## amorphous InGaZnO_x (In/Ga/Zn molar ratio 1/3/2), Ga atom (bonded to 6 O; to 5 O without the defect; 2.40 Å from the defect) at interstitial H (charge -1; as a hydroxyl; nearest metals Ga at 2.4 Å, Zn at 2.5 Å, In at 2.6 Å, Zn at 2.8 Å and Zn at 2.8 Å)
r²SCAN results
remark: not checked against measurements; a learned potential made the glass; metals trap two of the electrons, and in HSE06 such forms are almost never as stable as charge +1; without the cell's charged background, about 0.2 eV higher per unit of positive charge; with the core hole its sign may differ
initial-state gallium 1s core-electron binding energy minus its mean value in the film without defects: -0.20 eV
initial-state contribution to the Ga 1s binding energy shift, referenced to the same atom with no defect present: -0.21 eV

## NNb₂ (space group P3̄1m), N-site Sn, the lowest of the inequivalent sites, rich limits set by the pure elements or spontaneous vacancies, ignoring other compounds
PBEsol on r²SCAN geometries results
remark: not checked against measurements
dissolution energy of Sn from bulk Sn (Nb-rich): 6.13 eV
dissolution energy of Sn from bulk Sn (N-rich): 9.34 eV

## monoclinic HfO₂, Hf-site Ag, charge -2, spin 1/2, about C1 symmetry, nucleus: Ag with 4 O at 2.06 to 2.23 Å, part of the defect and with the most spin
PBEsol on HSE06 geometries results
net spin within the atom's Voronoi cell: 0.452 electrons

## zircon-type HfO₄Si, Si antisite on the Hf site next to the O vacancy, charge -2, atom: Hf with 7 O at 2.03 to 2.34 Å, 2.2 Å from the defect
r²SCAN results
ground-state partial charge on hafnium from Bader analysis: 2.61 e
shift in the QTAIM atomic charge of Hf from its value in the defect-free crystal: -0.13 e

## otherwise H-covered 3C-SiC(001)-2×1, reaction SiH2Cl2(g) → SiH2Cl* + Cl* (dissociative adsorption) at the two atoms of one dimer (bare Si and bare Si), 1.52 nm² cell
r²SCAN+rVV10 results
zero-point correction to E_ads before reaction: 0.03 eV
zero-point vibrational energy (ZPVE) correction to the reaction energy of the product relative to the separated reactants: 0.06 eV

## amorphous In-Ga-Zn oxide (In:Ga:Zn = 1:3:6), O atom (bonded to 1 Ga and 2 Zn; to 1 Ga and 3 Zn without the defect; 1.76 Å from the defect) at interstitial H (charge +1; as a hydroxyl; nearest metals Zn at 2.2 Å, Zn at 2.4 Å, Ga at 2.4 Å, In at 2.7 Å and Zn at 2.8 Å)
HSE06 on r²SCAN geometries results
remark: such values missed their lab check; a learned potential made the glass
¹⁷O QCC (C_Q): 3.35 MHz

## 5-layer stack of H-MoTe2 in AbA BcB AbA CaC AbA stacking, sites lettered from the bottom, anions in capitals
rev-vdW-DF2 results
remark: not checked against measurements; sensitive to the choice of valence shells
binding energy per interface between layers: 22.83 meV/Å²

## fluorine-terminated (0001) surface of α-quartz SiO₂ (9.7 F atoms per nm²), etch step (*O)2SiF2 + HF(g) + H2O(g) → (*O)SiF3 + *OH + H2O(g) (HF breaking the Si-O back bond, with H2O as the proton's relay), 1.44 nm² cell
HSE06-D3(BJ)//r²SCAN+rVV10 results
remark: r2SCAN+rVV10 missed its lab check on barriers; a barrierless path may exist; a better way to the gas may need less; a state may be no true minimum; the saddle may be that of another motion
effective activation energy Ea,eff (largest rise from any state to any subsequent state, desorption included): 0.87 eV

## cubic diamond (C), Re substitutional, charge +1, 2 unpaired electrons, no free-carrier scattering
r²SCAN + T-matrix and Boltzmann transport results
remark: this method missed its lab check on dopants that give free carriers; leaves out scattering by the defect's spin or reorientation; rough, as it's largely extrapolated to long waves
phononic thermal conductivity at 300 K with 1 × 10²¹ defects per cubic centimetre: 78.1 W/(m·K)

## amorphous Ga-Zn oxide (Ga:Zn = 1:5), Zn atom (neighbours O at 1.89, 1.90 and 1.91 Å; nearest metal Ga at 2.88 Å; 2.32 Å from the defect) at an O vacancy (charge +2; the missing O was bonded to 1 Ga and 3 Zn; nearest metals Zn at 2.3 Å, Zn at 2.4 Å, Zn at 2.5 Å, Ga at 3.1 Å and Zn at 3.4 Å)
r²SCAN ΔSCF results
remark: not checked against measurements; a learned potential made the glass; includes a lasting rearrangement of the glass; without the cell's charged background, about 0.2 eV higher per unit of positive charge
ΔEB(Zn 2p) with respect to the pristine-film Zn average: 1.01 eV

## anatase O₂Ti, Ti-site Mn, net spin 3 μB at charge 0 and 4 μB at charge -1
DD-r²SCAN + one-dimensional multiphonon theory with HSE06 coupling results
remark: other routes probably dominate; such values missed their lab check badly, and real capture can be far faster
electron capture cross section by direct multiphonon emission at 300 K for the defect in charge state 0: 6.5e-20 cm²

## amorphous InGaZnO_x (In/Ga/Zn molar ratio 3/2/1), Zn atom (bonded to 4 O; 2.76 Å from the defect) at an O vacancy holding one H (charge -1; as H on metal; the missing O was bonded to 2 In and 2 Ga; nearest metals Ga at 1.6 Å, In at 2.1 Å, Ga at 2.2 Å, In at 2.8 Å and Zn at 3.4 Å)
r²SCAN results
remark: not checked against measurements; a learned potential made the glass; it may ionize in a larger cell; metals trap two of the electrons, and in HSE06 such forms are almost never as stable as charge +1; without the cell's charged background, about 0.2 eV higher per unit of positive charge; with the core hole its sign may differ
initial-state zinc 1s core-electron binding energy minus its mean value in the film without defects: -0.25 eV
initial-state contribution to the Zn 1s binding energy shift, referenced to the same atom with no defect present: -0.01 eV

## C2/m β-Ga₂O₃ with 1.67% Pb substitution on the Ga sublattice (6.3×10²⁰ dopants/cm³), periodic array of neutral dopants, site beside 6 O, at the undoped r2SCAN lattice, site symmetry m, no spin-orbit coupling
LAK on r²SCAN geometries results
remark: not checked against measurements; another form is close in energy, and other methods may prefer it
calculated occupied–unoccupied gap of the doped cell on the sampled k-grid: 0.579 eV

## beta-N₄Si₃ (space group P6₃/m), Si-site Mg next to a Si antisite on the N site, charge 0, spin 1/2, on the N site with 3 Si at a mean 1.73 Å, about Cs symmetry, nucleus: N with 3 Si at 1.72 to 1.77 Å, 4.57 Å from the atom with the most spin
r²SCAN on HSE06 geometries results
remark: in a test radical the isotropic part was over 25% off the all-electron value
a_iso(¹⁴N): 42.1 MHz
axial part b of the ¹⁴N hyperfine interaction (A∥ = a_iso + 2b): 4.34 MHz

## the reaction Ni(cyclo[C(CHCH3)CHCHCHCH])* → Ni* + cyclo[C(CHCH3)CHCHCHCH]* on Ni/Si-terminated NiSi(010) (axes b < a < c)
optB88-vdW//rev-vdW-DF2 results
remark: this method puts whole depositions too far uphill; a bond is so stretched that an adsorbate may be little more than its pieces
energy of reaction with all species adsorbed separately: -0.36 eV

## wurtzite OZn (space group P6₃mc), Zn-site Ce, charge +2, no free-carrier scattering, 1e20 defects/cm³, averaged over directions
r²SCAN + T-matrix and Boltzmann transport results
remark: this method missed its lab check on dopants that give free carriers
LTC at 300 K with the defect modelled solely by its mass difference ΔM: 36.7 W/(m·K)